We ran WC on Sr2ZrHfO6 (Pmm2) (remark: doubtful) and found that its hole conductivity effective mass (directional harmonic mean) is 1.384 m₀.
We ran r2SCAN meta-GGA on Sn2SiGeO8 (Pmmm) (+1% [100] uniaxial strain, lateral dimensions fixed) and found that its hole conductivity effective mass (directional harmonic mean) is 1.743 m₀, its total energy per atom referenced to zero strain is 1.357 meV per atom and its σ_uniaxial (tensile > 0) is 4.751 GPa.